Calculated properties

| Formula | Space group | System | Theory | Result |
|---|---|---|---|---|
| Sc₃YB₂N₆ | Cm | -3% equibiaxial strain in (100) | GLLB-SC | calculated smallest valence-to-conduction band gap at the same k-point 3.945 eV |
| Nb4WCN4 | R3m | - | r2SCAN+rVV10 | V/N 11 Å^3/atom |
| ScInN₂ | P3m1 | - | PBEsol | shear modulus (VRH average) 46.84 GPa; VRH-averaged elastic modulus E 126.3 GPa; elastic stiffness c11 224.5 GPa; elastic stiffness c12 124.1 GPa; elastic stiffness c13 106.7 GPa |
| MgCdCuO₃ | P3m1 | - | PBEsol | E_f -1.3 eV per atom |